First-principles data

m-ZrO$_{2}$, Ge atom occupying a Zr lattice site neighboring a Ge atom occupying a Zr lattice site, charge -1, spin 1/2, about C1 symmetry, nucleus: Zr with 7 O at 2.05 to 2.27 Å, 3.64 Å from the atom with the most spin | HSE06 (remark: this charge is never the stable one; the isotropic part is numerically unsure by about 3 MHz; the isotropic part lacks core polarization) | ⁹¹Zr Fermi contact term A$_{iso}$ -6.11 MHz
HfZrO4 (space group Pc), Y on Hf's site next to interstitial H, polar orthorhombic phase, Hf and Zr in alternate (001) planes, charge -1, spin 1/2, about C1 symmetry, nucleus: Zr with 7 O at 2.03 to 2.30 Å, 3.55 Å from the atom with the most spin | HSE06 (remark: hardly checked against measurements for such a metal; this charge is never the stable one; much of the isotropic part may be the PAW potential's error; the isotropic part is numerically unsure by about 3 MHz; the orbital term is left out, and may be large; the isotropic part lacks core polarization) | ⁹¹Zr Fermi contact term A$_{iso}$ -11.8 MHz
ZrSiO4 (space group I41/amd), interstitial H next to interstitial H, charge -1, spin 1/2, about C1 symmetry, nucleus: Zr with 8 O at 2.15 to 2.30 Å and 2 H at 2.29 to 2.46 Å, 3.63 Å from the atom with the most spin | r²SCAN on HSE06 geometries (remark: hardly checked against measurements for such a metal; this charge is never the stable one; much of the isotropic part may be the PAW potential's error; the isotropic part is numerically unsure by about 3 MHz; the orbital term is left out, and may be large; the isotropic part lacks core polarization; in a test radical the isotropic part was over 25% off the all-electron value) | ⁹¹Zr Fermi contact term A$_{iso}$ 31.3 MHz